Calculated properties

As measured, BN (hexagonal, P63/mmc) has a formation enthalpy of -254.4 kJ/mol (298 K). r²SCAN+rVV10 predicts that BN in P63mc has a ΔEf of -1.38 eV/atom.
In the lab, AlAs (F-43m) shows a shear modulus of 44 GPa and a Young's modulus of 116 GPa. r²SCAN+rVV10 gives AlAs in P63mc a shear elastic modulus of 44 GPa and a Young's modulus of 111 GPa.